Calculated properties

| Formula | Space group | System | Theory | Mean density of states in a window of roughly ±0.2 eV centred on EF [states/eV per atom] |
|---|---|---|---|---|
| AlInSb₂ | No. 38 | strained +4.5% in shear between [100] and [010] | LDA | 0.459 |